## CH3CHCHC/Ru(10-15) adsorption system
rev-vdW-DF2 results
smallest bond length between C of the adsorbate and Ru of the surface: 2.04 angstrom
max. C-C bond length (adsorbate): 1.51 angstrom
maximum C–H bond distance in the adsorbate: 1.12 angstrom

## reduced-density amorphous InGaZnO4 (ρ = 5.53 g cm⁻³), Zn atom (bonded to 3 O and 1 H; to 4 O without the defect; 1.83 Å from the defect) at interstitial H (charge -1; as H on metal; nearest metals Ga at 1.7 Å, Zn at 1.8 Å, Zn at 2.1 Å, Zn at 3.3 Å and Ga at 3.7 Å)
r²SCAN results
remark: not checked against measurements; a learned potential made the glass; usually not the lowest form at this charge; includes a lasting rearrangement of the glass; without the cell's charged background, about 0.2 eV higher per unit of positive charge; with the core hole its sign may differ
initial-state Zn 1s core-level shift (CLS) from the mean Zn binding energy in the defect-free film: -0.25 eV
initial-state Zn 1s core-level binding energy shift relative to the same atom in the defect-free structure: 0.32 eV

## [BOF2(OH)]²⁻ anion in water, singlet tetrahedral complex
ωB97M-V/SMD//B3LYP-D4 with no outer waters results
B-F bond order (Wiberg): 0.58
WBI(B–O_oxo): 1.19
Wiberg bond order of the B–hydroxide bond: 0.73

## the reaction MoO(OH)Cl2* → MoOCl2* + OH* on Si-terminated Mo3Si(110)
RPBE//rev-vdW-DF2 results
remark: this method puts whole depositions too far uphill
reaction energy relative to isolated adsorbed species, without coadsorbate interactions: -0.22 eV

## fluorinated α-Al2O3(0001), with 15.3 bridging F per nm², after replacing 2.9 O per nm² by 2 F each, 1.37 nm² cell
HSE06//r²SCAN+rVV10 results
remark: a rebuilt layer, which a real surface needn't reach
vacuum level offset between the modified and unmodified surfaces (modified minus unmodified), referenced to the bulk-like region of the slab: 1.02 eV

## the gas-phase abstraction GeCl4 + CH3 → GeCl3 + CH3Cl
CCSD(T)//ωB97X-D3(BJ) results
remark: the same calculation in ωB97M-V missed its lab check on activation energies; its basis overbinds saddles with such heavy atoms, so the barrier is probably too low
doublet TS enthalpy relative to isolated reactants (T = 298 K): 79.8 kJ mol⁻¹

## the gas-phase dissociation CH2FCF3 → CF3CH2 + F, parent molecule: 1,1,1,2-tetrafluoroethane
B2GP-PLYP-D3(BJ)//ωB97X-D3(BJ) results
remark: not checked against measurements
D_0: 4.61 eV

## SiOCH, modeled as methylated amorphous SiO2 with 2.8 Si-CH3 and 1.4 OH per nm², tricarbonyl(1,3-cyclohexadiene)ruthenium adsorbed, lateral cell area: 1.45 nm²
r²SCAN+rVV10 results
remark: one patch of a glass that a learned potential made; the slab may have a lower form
Δμ per cell on adsorption (positive for positive end outward): -0.31 e Å
shift in the adsorption energy due to zero-point vibrations: 0.03 eV
harmonic-limit adsorption entropy at 250 °C, 1 bar: -198 J/(mol K)